Within DFT-PBEsol, a (11-20) surface slab of Ga4 N3 P1 (≈8-Å-thick layer with the outermost P substituted by Sb, indices in the ordered crystal's lattice basis) is found to have a mean distance to the nearest neighbour of 1.973 Å, a height between the outermost atoms of 8.927 Å and a distance from a replaced site to the nearest atom of the rest of the film of 2.528 Å.